First-principles data

Within HSE06 hybrid DFT, a pair made of Ba at the Hf position and a vacancy on the O sublattice in baddeleyite-type HfO2 (charge -1, spin 1/2, on the O site with 3 Hf at a mean 2.08 Å, about C1 symmetry, nucleus: Ba with 8 O at 2.38 to 3.37 Å, part of the defect, 3.54 Å from the atom with the most spin) (remark: the isotropic part lacks core polarization) is found to have a principal ¹³⁷Ba hyperfine value (smallest in size) of 403 MHz, a principal ¹³⁷Ba hyperfine value (middle in size) of 406 MHz and a principal ¹³⁷Ba hyperfine value (largest in size) of 544 MHz.
Within r2SCAN+rVV10, the band of the Hf-O stretch of OH bonded to Hf and Zn (one mode per cell) at the reacting site after the step Hf-O-H* + ZnEt2 → Hf-O-ZnEt* + C2H6 (earlier: HfCl4 binds at O-H and loses Cl as HCl, then H2O replaces the grafted group's Cl with OH, releasing HCl (three times)) on OH-terminated α-cristobalite SiO2(101) with 4.9 single Si-OH groups per nm² (A_cell = 1.6 nm²) (remark: not checked against measurements; the product may have lower forms) is found to have a per-cell infrared absorption intensity for light polarized normal to the surface of 39 km/mol.